Calculated properties

Formula	Symmetry	Method	Slope of E<sub>g</sub> versus pressure [meV/GPa]	Calculated hydrostatic deformation potential of the gap (dE_g/dlnV) [eV]	Bulk modulus [GPa]
Ba<sub>4</sub>Sb<sub>2</sub>O	P2<sub>1</sub>/m, no. 11	r2SCAN+rVV10	-21.1	0.46	21.7